Crystal & Space group & System & Functional & Enthalpy relative to the Fd-3m structure [meV/atom] \\
\hline
SiO2 & I41/amd & at 1.5 GPa & non-SCC DFTB (tight binding) & 209.4 \\